Calculated properties

With HSE06, we obtain for RbCaVCl6 in P312 a calculated gap between filled and empty levels of 2.843 eV and a largest spin moment on one atom of 1.767 μB. Calculations on substitutional Te on the Se site (Te_{Se}) in orthorhombic perovskite cupric selenite (doped with 12.5% tellurium) with HSE12 yield a calculated gap between filled and empty levels of 3.800 eV, a net spin moment of the cell of 8 μB and a largest spin moment on one atom of 0.783 μB. With HSE06, we obtain for Li substituting for V in wolframite-type InVO4 in P2/c (1 in 4) a calculated gap between filled and empty levels of 0.270 eV, a net spin moment of the cell of 4 μB and a largest spin moment on one atom of 0.605 μB. With r²SCAN, we obtain for TlSe-type In0.5Ga0.5Te in I4/mcm a calculated gap between filled and empty levels of 0.051 eV.